Simulation summary

amorphous In-Ga mixed oxide with a molar In-to-Ga ratio of 3:1, In atom (bonded to 6 O; 2.46 Å from the defect) at interstitial H (charge -1; as H on metal; nearest metals In at 1.8 Å, In at 2.2 Å, In at 2.5 Å, In at 3.0 Å and In at 3.1 Å) | LAK on r2SCAN geometries (remark: such values missed their lab check, which had only other elements; a learned potential made the glass; usually not the lowest form at this charge) | ¹¹⁵In quadrupolar coupling constant C_Q -185 MHz
low-density a-InGaZnO₄ (ρ = 5.53 g/cm³), In atom (bonded to 5 O at 2.05 to 2.27 Å), pristine, quenched model 4 | r2SCAN with semicore states (remark: such values missed their lab check, which had only other elements; a learned potential made the glass; the sign means little, as η is near 1) | ¹¹⁵In quadrupolar coupling constant C_Q 257 MHz